Simulation summary

Cd2Hg2Zn4P4BrCl3 in Fmm2
functional: DFT-LDA
remark: doubtful: it includes the strain energy of another functional's geometry
energy of mixing ΔE_mix (reference states: CdHgZn2P2Br2 and CdHgZn2P2Cl2, both in space group Pmm2): -0.228 meV/atom